Simulation summary

PBE0-D3(BJ)//ωB97X-D3(BJ) gives the electron-induced heterolysis Mg(SiH3)Cl → MgCl⁺ + SiH3⁻ in the gas phase (remark: not checked against measurements) a thermochemical threshold energy at 0 K of 8.95 eV.
PBE0-D3(BJ) on r2SCAN+rVV10 geometries gives the reaction Si-N + H2O → Si-OH + H-N of one molecule with one Si-N bond in Hf2Si2O5N2 in non-crystalline form (averaged over 3 representative bonds) (remark: barely checked against measurements; a learned potential made the glass; probably about 0.2 eV too low, to judge by coupled cluster on molecules; the search is unsure in glasses with a metal; many such bonds gave no path; at some sites the attacked bond doesn't fully break; at some sites a higher saddle may lie on the way) a transition-state energy (relative to the free gas and the empty glass) of 1.68 eV.
a collision-limit estimate on r2SCAN-D4//PBE0-D3(BJ) with Lindemann falloff gives the gas-phase reaction MoBr3 → MoBr2 + Br (remark: not checked against measurements) a log10 of an upper bound on the rate constant in s⁻¹ (300 °C, in 100 Pa of N2) of -16.6.
r2SCAN predicts that polar orthorhombic (Pca21) Hf0.5Zr0.5O2 with Gd on 6.25% of the cation sites, Ce on 3.12% of the cation sites and compensating vacancies on 1.56% of the O sites (stress-free, one quasi-random Zr15Hf14Gd2CeO63 cell, single domain, axis 1 the long one and 3 along the polarization as counted from fluorite) (remark: not checked against measurements) has a piezoelectric constant e33 of -1.27 C/m², a piezoelectric constant e31 of -1.49 C/m², a piezoelectric constant e32 of -1.58 C/m², a piezoelectric constant e15 of -0.19 C/m² and a piezoelectric constant e24 of 0.65 C/m².
transition-state theory on CCSD(T)//PBE0-D3(BJ) gives the gas-phase reaction SnBr4 + H2S → SnBr3(SH) + HBr (remark: not checked against measurements; the barrier from the reactants' complex may be much higher) a log10 of the rate per molecule in s⁻¹ under 100 Pa of the co-reactant (200 °C) of -7.2, a log10 of the rate per molecule in s⁻¹ under 100 Pa of the co-reactant (300 °C) of -5.4 and a log10 of the rate per molecule in s⁻¹ under 100 Pa of the co-reactant (400 °C) of -4.1.
scalar-relativistic r2SCAN predicts that an isolated Cd⁰–In⁰ atom pair (lowest-energy spin-unrestricted solution found) has an expectation value of S² (0.8 Å apart) of 0.75, an expectation value of S² (0.9 Å apart) of 0.76, an expectation value of S² (1 Å apart) of 0.76, an expectation value of S² (1.1 Å apart) of 0.76, an expectation value of S² (1.2 Å apart) of 3.75 and an expectation value of S² (1.3 Å apart) of 3.76.
PBE0-D3(BJ) gives the gas-phase reaction MgBr → Mg + Br (remark: not checked against measurements) a bond dissociation enthalpy at 298 K of 267.0 kJ/mol and a reaction entropy at 298 K and 1 bar of 79 J/(mol K).
HSE06 on r2SCAN geometries gives an O atom (bonded to 2 In and 1 Ga; 3.32 Å from the defect) at interstitial H (charge +1; as a hydroxyl; nearest metals In at 2.4 Å, In at 2.6 Å, Ga at 2.9 Å, In at 3.0 Å and Ga at 3.1 Å) in am-InGaZnO4 (remark: such values missed their lab check; a learned potential made the glass) a quadrupole coupling C_Q of ¹⁷O of 4.86 MHz.